Sc3NiAu2(10-10) slab in P-3m1, 8.0 Å film by HSEsol -> calculated band gap 0.00 eV
In2Ga2Se3Te in Pm, sheet, 3 layers by HISS -> calculated band gap 1.65 eV
Y5Si3 in P63/mcm, Cd dopant on a Si site, 8.33% Cd by r2SCAN-L -> density of electronic states g(E) within roughly 0.4 eV on either side of the Fermi level 0.672 states/eV per atom
ordered Sc1.5In0.5TiZnN in Fmmm by BEEF-vdW -> density of electronic states g(E) within roughly 0.4 eV on either side of the Fermi level 0.707 states/eV per atom
PbGe11O16 in C222 by r²SCAN -> ρ 5.416 g cm⁻³, average nearest-neighbor distance ⟨dNN⟩ 1.930 angstrom, cell parameter a 11.44 angstrom, lattice parameter b 11.59 angstrom, c lattice constant 5.837 angstrom, average distance from Pb to its 3 nearest neighbors 2.126 angstrom
C-type yttrium oxide, Nb dopant on an Y site (site 1 of 2), 1 in 16 by TASK -> total magnetization of the cell 2.002 Bohr magnetons, maximum atom-resolved spin moment 1.549 Bohr magnetons
MgNi2 in Fd-3m, Mn dopant on a Ni site, 1 in 16 by PBEsol+SOC -> density of electronic states g(E) within roughly 0.4 eV on either side of the Fermi level 0.866 states/eV per atom, maximum atom-resolved spin moment 2.773 Bohr magnetons, maximum absolute local orbital moment 0.016 Bohr magnetons
Ga6AlP5As2 in Cm, neutral As monovacancy (site 2 of 2), 42-atom cell, from the pure elements by PBEsol+D3(BJ) (remark: doubtful: it includes the strain energy of another functional's geometry) -> defect formation enthalpy ΔHf 3.53 eV